DFT results

Compound & Symmetry & System & lab value & Theory & Remark & Result \\
\hline
Pb$_2$SrSb$_2$ & R-3m & - & - & MACE-MPA-0 (machine-learned potential) & - & mean atomic volume 36.9 Å³/atom \\
PbSrBa$_2$Te$_4$ & P2/m & - & - & PET-OMat-S (machine-learned potential) & without LO-TO splitting & highest Γ-point phonon frequency 121 cm⁻¹ \\
Ag$_3$P$_{11}$ & Cm & - & - & LDA (VWN) & - & calculated direct gap E$_g$,dir 1.125 eV \\
Rh$_7$Ir & Fm-3m & - & - & DFT (PBEsol) & without LO-TO splitting & highest Γ-point phonon frequency 248 cm⁻¹ \\
super-tetragonal bismuth iron oxide & - & - & BiFeO3 (R3c): ordered moment = 3.75 μB (for Fe) & LDA+U & - & largest local spin magnetic moment μ$_{spin}$ 4.025 μB \\
AmRbO$_2$F$_2$ & R-3m & +1.5% isotropic strain within the (11-20) plane & - & DFT (PBEsol) & - & mean atomic volume 17.3 Å³/atom \\
Nb$_2$PtS$_6$ & P-1 & P-1 site ordering & - & r²SCAN+D3(BJ) & doubtful: the cell's symmetry or starting geometry may have kept it from a lower structure & configurational energy (C2/m ordering taken as zero) 0.483 meV per atom \\
GaCd$_2$LiTe$_4$ & I-4 & - & - & DFT-LDA & - & C$_{13}$ 32.31 GPa; C$_{33}$ 50.90 GPa; C$_{44}$ 16.79 GPa; Poisson's ratio ν$_H$ in the Hill approximation 0.341; longitudinal wave speed c$_L$ in a polycrystal 3.241 km/s; aggregate shear-wave velocity V$_S$ 1.591 km/s \\
SnZnCdO$_4$ & Pmma & - & - & HSE06@PBE & - & calculated direct gap E$_g$,dir 2.112 eV \\
IrMn$_2$N & P-6m2 & - & - & RPA@PBEsol & doubtful: it includes the strain energy of another functional's geometry & ΔE$_f$ -0.24 eV per atom \\
HfTi2MoC2N2 & P1 & - & - & DFT (PBEsol) & - & mean atomic volume 10.3 Å³/atom \\
rock-salt yttrium(III) phosphide & Fm-3m & - & - & DFT-LDA & - & bulk modulus 98 GPa \\